* gaseous TeO, name: tellurium monoxide: ωB97X-D3(BJ) Hirshfeld charge on Te 0.32 e, Hirshfeld charge on O -0.32 e, Te Hirshfeld spin population 1.35, O Hirshfeld spin population 0.65
* gaseous Te(CF3)2, name: bis(trifluoromethyl)tellurium: ωB97X-D3(BJ) Hirshfeld charge on Te 0.16 e, Hirshfeld charge on each trifluoromethyl ligand -0.08 e
* gaseous TeO2(OH), name: hydroxodioxotellurium: ωB97X-D3(BJ) Hirshfeld charge on Te 0.74 e, lowest Hirshfeld charge of any monatomic O ligand on the Te centre -0.43 e, highest Hirshfeld (stockholder) charge on a single-atom oxygen ligand of the tellurium center -0.18 e, charge on the hydroxy group from Hirshfeld population analysis -0.12 e, Te Hirshfeld spin population 0.04, lowest spin population from Hirshfeld analysis for a terminal oxygen attached to the tellurium centre 0.06
* gaseous TeCl(NMe2), name: chloro(dimethylamido)tellurium: ωB97X-D3(BJ) Hirshfeld charge on Te 0.26 e, Hirshfeld charge on Cl -0.20 e, net charge on the dimethylamino ligand from Hirshfeld population analysis -0.06 e
* gaseous TeCl⁺, triplet, cation of: tellurium monochloride: ωB97X-D3(BJ) Hirshfeld charge on Te 0.85 e, Hirshfeld charge on Cl 0.15 e, Te Hirshfeld spin population 1.71, Cl Hirshfeld spin population 0.29
* gaseous Te(OMe)⁺, triplet, cation of: methoxotellurium: ωB97X-D3(BJ) Hirshfeld charge on Te 0.87 e, Hirshfeld charge on the methoxy ligand 0.13 e, Te Hirshfeld spin population 1.68, OCH3 group spin population (Hirshfeld) 0.32
* gaseous TeH(NCO), name: hydrido(isocyanato)tellurium: ωB97X-D3(BJ) Hirshfeld charge on Te 0.23 e, Hirshfeld charge on H 0.02 e, Hirshfeld charge on the isocyanato ligand -0.24 e
* gaseous Te(iPr)Cl⁻, doublet, anion of: chloro(isopropyl)tellurium: ωB97X-D3(BJ) Hirshfeld charge on Te -0.19 e, Hirshfeld partial charge of the i-Pr group -0.25 e, Hirshfeld charge on Cl -0.56 e, Te Hirshfeld spin population 0.73, Hirshfeld spin population on the isopropyl ligand 0.04, Cl Hirshfeld spin population 0.22
* gaseous Te(SH), name: (sulfanyl)tellurium: ωB97X-D3(BJ) Hirshfeld charge on Te 0.01 e, net charge on the sulfhydryl group from Hirshfeld population analysis -0.01 e, Te Hirshfeld spin population 0.82, Hirshfeld spin population on the sulfanyl ligand 0.18
* gaseous TeI4⁻, doublet, anion of: tellurium tetraiodide: ωB97X-D3(BJ) Hirshfeld charge on Te 0.23 e, minimum Hirshfeld atomic charge q(I) -0.32 e, highest q_Hirshfeld among the I atoms -0.30 e, Te Hirshfeld spin population 0.43, lowest spin population on an individual iodine atom from Hirshfeld analysis 0.13, max. Hirshfeld spin on any one I atom 0.16
* gaseous TeO2Br, name: bromodioxotellurium: ωB97X-D3(BJ) Hirshfeld charge on Te 0.72 e, partial charge per O atom (Hirshfeld) -0.33 e, Hirshfeld charge on Br -0.06 e, Te Hirshfeld spin population 0.19, Hirshfeld spin population on each O atom 0.35, Br Hirshfeld spin population 0.11
* gaseous TeO2(OH)2⁻, doublet, anion of: dihydroxodioxotellurium: ωB97X-D3(BJ) Hirshfeld charge on Te 0.58 e, stockholder (Hirshfeld) charge on each O atom attached solely to the central Te -0.52 e, lowest Hirshfeld charge on a single hydroxo ligand -0.30 e, most positive Hirshfeld (stockholder) charge on a coordinated OH group -0.24 e, Te Hirshfeld spin population 0.29, lowest spin population from Hirshfeld analysis for a terminal oxygen attached to the tellurium centre 0.17
* gaseous Te(tBu)F⁺, doublet, cation of: (tert-butyl)fluorotellurium: ωB97X-D3(BJ) Hirshfeld charge on Te 0.83 e, sum of Hirshfeld atomic charges over the CMe₃ group 0.30 e, Hirshfeld charge on F -0.13 e, Te Hirshfeld spin population 0.86, Hirshfeld spin population on the tert-butyl ligand 0.06, F Hirshfeld spin population 0.07
* gaseous TeOCl⁻, singlet, anion of: chlorooxotellurium: ωB97X-D3(BJ) (remark: a ground state's spin is unsure) Hirshfeld charge on Te -0.06 e, Hirshfeld charge on O -0.56 e, Hirshfeld charge on Cl -0.39 e
* gaseous TeOF2⁻, doublet, anion of: difluorooxotellurium: ωB97X-D3(BJ) Hirshfeld charge on Te 0.30 e, Hirshfeld charge on O -0.47 e, partial charge per F atom (Hirshfeld) -0.41 e, Te Hirshfeld spin population 0.62, O Hirshfeld spin population 0.31, Hirshfeld spin population on each F atom 0.03
* gaseous TeBr4, name: tellurium tetrabromide: ωB97X-D3(BJ) Hirshfeld charge on Te 0.54 e, minimum Hirshfeld atomic charge q(Br) -0.25 e, highest q_Hirshfeld among the Br atoms -0.02 e